First-principles data

Task: estimate the r²SCAN result for Sr2Nb2SiO7 in No. 29.
Answer: total magnetic moment per atom 0.0 μ_B/atom

Q: What does r²SCAN+rVV10 give for GaSb3O6(PO4)2 in No. 166?
A: The total magnetic moment per atom is 0.0 μ_B/atom.

Task: estimate the HSE06 result for Y11W12SiO48 in P1 (remark: the magnetic order is undecided).
Answer: total magnetic moment per atom 0.1 μ_B/atom

Task: estimate the r²SCAN result for Hf2O3S in Pcca.
Answer: total magnetic moment per atom 0.0 μ_B/atom

Q: What does r²SCAN give for MnAl2SnN4 in No. 82?
A: The total magnetic moment per atom is 0.0 μ_B/atom.

Task: estimate the r²SCAN result for Fe3Pt2Al in No. 10 (remark: the magnetic order is undecided).
Answer: total magnetic moment per atom 1.5 μ_B/atom

Q: What does r²SCAN give for ErRuH5 in C2/m (remark: 4f moments left out)?
A: The total magnetic moment per atom is 0.0 μ_B/atom.

Task: estimate the r²SCAN result for Li2Ag3Zn2AlF12 in No. 88.
Answer: total magnetic moment per atom 0.0 μ_B/atom

Task: estimate the r²SCAN result for ScAl2Ge in No. 139.
Answer: total magnetic moment per atom 0.0 μ_B/atom

Task: estimate the r²SCAN result for ScTiSi in No. 129 (remark: the magnetic order is undecided).
Answer: total magnetic moment per atom 0.2 μ_B/atom

Q: What does r²SCAN+rVV10 give for CaIn2SnN4 in No. 31?
A: The total magnetic moment per atom is 0.0 μ_B/atom.

Task: estimate the r²SCAN result for CuSiP2 in No. 122.
Answer: total magnetic moment per atom 0.0 μ_B/atom

Task: estimate the r²SCANh result for Li6Cu4Be5HfSn4S20 in No. 82.
Answer: total magnetic moment per atom 0.0 μ_B/atom

Q: What does r²SCAN give for MnAu3Sn4 in No. 156?
A: The total magnetic moment per atom is 0.5 μ_B/atom.

Task: estimate the r²SCAN+rVV10 result for KTlHg2S4 in No. 23.
Answer: total magnetic moment per atom 0.0 μ_B/atom

Task: estimate the r²SCAN result for Sc2Cr3N6 in No. 193.
Answer: total magnetic moment per atom 0.0 μ_B/atom